Simulation summary

Q: What does GGA-PBEsol give for the (010) surface of HfPTe [Immm] (11.1 Å film)?
A: The calculated E_gap is 0.00 eV.